First-principles data

MS-B86bl run on orthorhombic Ni2Pd2Au (space group No. 47), 1/1 superlattice (remark: doubtful: it includes the strain energy of another functional's geometry) finished: ΔH_f = 0.01 eV per atom
DFT (PBEsol) run on orthorhombic AgRhCo (space group No. 25) finished: ΔH_f = 0.22 eV per atom
r2SCAN meta-GGA run on trigonal SnPbMg2Se2Te2 (space group No. 156), 2/2 superlattice finished: ΔH_f = -0.79 eV per atom
DFT (PBEsol) run on BiTaO4 (space group P2/c) finished: ΔH_f = -2.31 eV per atom